Calculated properties

formula, symmetry, system, theory, remark, depth of empty surface states below the conduction band minimum [eV], scalar surface stress ½ Tr f (positive if tensile) [N/m]
Tutton's salt Cs2Mn(SO4)2·6H2O, -, "(10-2) face, H-terminated, with H and H beneath", r²SCAN+U, -, 0.12, 0.3
chalcostibite CuSbS2, Pnma, "(010) surface, ending in CuSbS2 over CuSbS2", r²SCAN+rVV10, -, 0.11, 0.2
orthorhombic VCdCuO4, "Cmcm, orthorhombic", "(100) face, O-terminated, with CuCdVO2 beneath", r²SCAN, -, 0.76, 1.0
FeSn(PO4)2, P21/m, "(10-1) surface, ending in 2 O over SnO", r²SCAN+U, -, 0.82, 0.2
Ba2NdMoO6, P-1, "(100) surface, ending in half a plane of Nd over O", r²SCAN+U, "The ionisation energy lies outside the usual range, so it may be wrong; 4f levels left out", 0.44, 0.4
double perovskite WNiCa2O6, -, "(001) face, terminated by half a layer of Ca2O2, with 2 O beneath", r²SCAN+U, -, 0.52, 0.9
triclinic W2CuLi2O8, "P-1, triclinic", "(2-10) face, terminated by O (out of CuO4), with LiO2, W, CuO3 (out of CuO4) and W beneath", r²SCAN, -, 0.30, 0.9
tetragonal MgGeP2, "I-42d, tetragonal", "(110) face, P-terminated, with MgGe beneath", r²SCAN, -, 0.55, 0.8
Sm3MnAlS7, P63, "(10-10) surface, ending in half a plane of Mn over 2 S", r²SCAN, 4f levels left out, 0.10, -0.2
orthorhombic Te2SO7, "Pmn21, orthorhombic", "(110) face, O-terminated, with 2 O beneath", r²SCAN+rVV10, -, 0.22, 0.3
orthorhombic ZnY2BaO5, "Pnma, orthorhombic", "(001) face, BaO-terminated, with Y beneath", r²SCAN, -, 0.81, -0.8
monoclinic wolframite-type CuWO4, P2/c, "(110) surface, ending in O over O", r²SCAN, -, 0.26, 3.0
rhombohedral V2Ni2BaO8, "R-3, rhombohedral", "(0001) face, terminated by half a layer of Ba, with O beneath", r²SCAN+U, -, 0.15, 0.1
monoclinic Cu2La2O5, "C2/c, monoclinic", "(001) face, Cu-terminated, with CuO2 beneath", r²SCAN, -, 0.43, 0.6
anti-Ruddlesden-Popper Bi2Ba4O, -, "(103) face, terminated by half a layer of Ba, with Bi beneath", r²SCAN+rVV10, -, 0.11, 0.1
zinc-blende BeS, F-43m, "(110) surface, ending in BeS over BeS", r²SCAN, -, 0.27, 0.4
Sr4PtO6, R-3c, "(01-12) surface, ending in half a plane of Sr over O", r²SCAN, -, 1.56, 1.3
orthorhombic Sr3BCNCl2, "Pnma, orthorhombic", "(101) face, terminated by half a layer of Sr, with C, half a layer of Sr and Cl beneath", r²SCAN, -, 0.52, 0.8
hexagonal Bi2Si3O9, "P63/m, hexagonal", "(10-11) face, SiO-terminated, with O beneath", r²SCAN, -, 0.13, -0.5
anti-K2NiF4-type Ca4As2O, -, "(103) face, terminated by half a layer of Ca, with As beneath", r²SCAN, -, 0.61, -0.1
CrSiF6, P-1, "(10-1) surface, ending in F over F and F", r²SCAN+U, -, 0.96, 1.8
ZnB4O7, Cmcm, "(010) surface, ending in O over 2 B (out of B2O4), Zn, 4 O (out of B2O4) and 2 O", r²SCAN, -, 1.83, 1.0
trigonal VCaSrF6, "P-31c, trigonal", "(10-10) face, terminated by VF2 (out of CaVF2), with 2 F, Ca (out of CaVF2) and 2 F beneath", r²SCAN+U, -, 0.92, -0.4
monoclinic Mn4NiO8, "C2/m, monoclinic", "(31-2) face, O-terminated, with O and Mn beneath", r²SCAN+U, -, 0.41, 2.4
monoclinic Au3F8, "P21/c, monoclinic", "(10-1) face, F-terminated, with AuF2, F and Au beneath", r²SCAN+rVV10, -, 0.10, 0.1
Ba3Er2Cu2PtO10, C2/m, "(11-1) surface, ending in O over BaCu", r²SCAN, 4f levels left out, 0.83, 1.1
trigonal MgSr2H6, "P-3m1, trigonal", "(10-10) face, H-terminated, with Sr beneath", r²SCAN, -, 0.86, 0.0
bilayer Ruddlesden–Popper Ni2La3O7, "Cmcm, orthorhombic", "(100) face, O-terminated, with La beneath", r²SCAN, -, 0.25, 2.4
monoclinic W2AgYO8, "C2/m, monoclinic", "(11-1) face, Ag-terminated, with half a layer of O, half a layer of O and O beneath", r²SCAN, -, 0.11, 1.0
w-BN, -, "(10-10) face, BN-terminated, with BN beneath", r²SCAN, -, 1.47, -0.1
GaN, -, "(21-30) face, GaN-terminated, with GaN beneath", r²SCAN, -, 0.13, -0.9
chalcopyrite CdGeP2, "I-42d, tetragonal", "(001) face, terminated by half a layer of P, with CdGe beneath", r²SCAN, -, 0.31, 1.3